Simulation summary

Q: What does PET-OMat-S (machine-learned potential) give for tetragonal SrRu2GeAs (I4mm) (+1% biaxial strain parallel to (001)) (remark: without LO-TO splitting)?
A: The top optical phonon is 262 cm-1.